{"compound": "Si", "system": "Os_i, charge 0, spin 1, about Td symmetry, nucleus: Si with 4 Si at 2.36 Å, 6.08 Å from the atom with the most spin, mean of 24 alike", "method": "HSE06 hybrid DFT", "remark": "the isotropic part lacks core polarization", "isotropic ²⁹Si hyperfine coupling a [MHz]": -1.34, "axial ²⁹Si hyperfine coupling b (A∥ = a + 2b) [MHz]": -0.30}